crystal  symmetry  system  method  result  expt.
In₄Ga₂AlP₇  R3m  +1% axial strain in the [11̄00] direction  PET-MAD-S 1.6 (machine-learned potential)  atomic volume 23.5 Å³ per atom  -
C₄Si  R3m  +2.4% axial strain in the [0001] direction  mBJ  calculated minimum direct band gap 3.908 eV  -
HfO2  P42/nmc  +0.8% uniaxial strain along [110]  HSE12  calculated band-gap energy 6.84 eV  unstrained HfO2 (phase not stated): band gap = 5.8 eV (approximate)
Ti₃VCN  Amm2  -  MACE-MPA-0 (machine-learned potential)  compression modulus 206 GPa  -
Sc₃CoIn₃Ge₂  P6̄2m  -  HSE  formation energy from the elements -0.50 eV/atom  -
Nb₃Ru₅Ni₄  Pmmm  ε_biax = -3% in the (100) plane  AM05  calculated band-gap energy 0.00 eV  -
AuAg2SnBi  P3m1  -  GGA-PBEsol  atomic volume 23.5 Å³ per atom  -
Mg₃YTe₄  Cmmm  -  r²SCAN  atomic volume 27.6 Å³ per atom  -